Simulation summary

r2SCAN+rVV10 with independent particles and HSE06's gap, at long wavelengths gives Cu2MgSiSeS3 [Pmn21] a static birefringence Δn (IPA) of 0.088 and a long-wavelength refractive index (IPA) of 2.44.
r2SCANh predicts that SrNi4O8 [R-3m] has a volume per atom of 12.6 Å^3/atom.
r²SCAN predicts that the (131) surface plane of Hf5NbC6 [C2/m] has a specific surface energy of 1.77 J/m².
DD-r2SCANH with spin-orbit coupling predicts that LiNbO3-type MgSnO3 has a calculated VBM–CBM gap of 5.45 eV. Experimentally, MgSnO3 (phase not stated) has an optical gap of 3.38 eV (film, direct allowed, spray-deposited from 1:1 Mg:Sn solution, annealed at 500 C, Tauc plot).
LDA gives the (011) surface of Mo5Cr11 [Pm] (no spin) a specific surface energy of 3.29 J/m².
GGA-PBEsol gives Sc2Si [Pnma] a mean linear thermal expansion coefficient at 300 K (full QHA, PBEsol) of 11.0 ppm/K and a fraction of the positive contribution to thermal expansion canceled by modes with negative Grüneisen parameters at 300 K (PBEsol) of 0.00 %.
r²SCAN gives the (110) surface of Sr2Ni5Zn5 [Cmmm] (no spin) a specific surface energy of 1.13 J/m².
r²SCAN gives Au2ZnGa2 [P63/mmc] a volumetric mass density of 10.71 g/cm3, an energy relative to competing phases of 37 meV/atom, an atomisation energy per atom of 2.99 eV atom⁻¹ and a D(E_F) of 0.32 per eV per atom.
r2SCAN+DMFT at 600 K with a fixed double counting predicts that Mg3Ni2Ge [Fd-3m] has a relative change in resistivity for a tenfold reduction in the assumed scattering rate of 88 %.
r²SCAN predicts that Ti4GaN2 [Cmcm] has a calculated VBM–CBM gap of 0.00 eV.
r²SCAN gives TaRu6Al5 [Cmmm] a net spin moment of 0.00 Bohr magnetons per atom.
G₀W₀@PBEsol predicts that Li2Ca2Cu15 [R-3m] (start: PBEsol) has a Fermi-level renormalisation factor Z from one-shot GW on PBEsol of 0.7, a G0W0 band narrowing at the Fermi level (PBEsol starting point) of -2 % and a G0W0 occupied bandwidth (PBEsol starting point) of 8.52 eV.
HSE gives KTbZnO3 [Cmcm] (remark: 4f levels left out) a calculated VBM–CBM gap of 4.34 eV.
r2SCAN+rVV10 predicts that CsNdMnS3 [Cmcm] has a volumetric mass density of 4.12 g/cm3 and an energy relative to competing phases of 21 meV/atom.
r2SCAN+rVV10 gives Mg7Ga [P4/mmm] a net spin moment of 0.00 Bohr magnetons per atom.
r²SCAN predicts that Sc5ZrN6 [C2/m] has a volume per atom of 11.5 Å^3/atom.
r2SCAN+rVV10, with independent particles predicts that LiPrIn2 [Cmcm] has an extinction coefficient k of the film at 193 nm of 1.91, a film refractive index at 193 nm of 0.81 and a thickness needed to block 193 nm light to OD 3 of 60 nm.
r²SCAN predicts that LiTiPd6 [P4/mmm] has a net spin moment of 0.00 Bohr magnetons per atom.
HSE predicts that SrMg(CO3)2 [R-3] (temperature: 300) has a BTE-predicted c-direction phonon thermal conductivity κ_ph at 300 K in HSE06 of 2.45 W/mK.
r²SCAN predicts that Ba3Lu2O5Te [P4/mmm] (remark: without LO-TO splitting) has a highest optical phonon frequency at Γ of 702 1/cm.
r2SCAN+U predicts that Cu3NiO(PO4)2 [P21/c] has a volume per atom of 10.6 Å^3/atom.
r²SCAN gives langasite-type Sr3Ga3TaSi2O14 a B_0 of 106 GPa.
HSE predicts that Sr7Pb3N2 [Cmmm] (remark: without scattering by electrons; metallic, and in good metals electrons carry most of the heat; the lattice part leaves out scattering by electrons, so may be too high) has an a-axis lattice thermal conductivity at 300 K (BTE, HSE06) of 2.06 W/mK, a b-axis lattice thermal conductivity at 300 K (HSE06, phonon BTE) of 0.95 W/mK, a BTE-predicted c-direction phonon thermal conductivity κ_ph at 300 K in HSE06 of 1.77 W/mK, a HSE06-BTE average κ_lat at 300 K with no isotope scattering of 1.59 W/mK and a BTE-calculated κ_latt in the direction of easiest heat flow at 300 K (DFT-HSE06) of 2.06 W/mK.
r²SCAN gives the (310) surface plane of Fe5Co4Ge [C2/m] a specific surface energy of 2.46 J/m².